Simulation summary

Calculations on an O atom (bonded to 2 In and 2 Zn; 3.15 Å from the defect) at an O vacancy holding one H (charge -1; as H on metal; the missing O was bonded to 1 In, 1 Ga and 1 Zn; nearest metals Ga at 1.7 Å, In at 2.2 Å, Zn at 2.4 Å, Zn at 3.1 Å and Zn at 3.2 Å) in a-In–Ga–Zn–O with cation ratio In:Ga:Zn = 1:1:2 with r²SCAN (remark: such values missed their lab check; a learned potential made the glass; it may ionize in a larger cell; metals trap two of the electrons, and in HSE06 such forms are almost never as stable as charge +1) yield a C_Q (e²qQ/h) of ¹⁷O of 2.41 MHz and an electric field gradient asymmetry parameter of 0.52.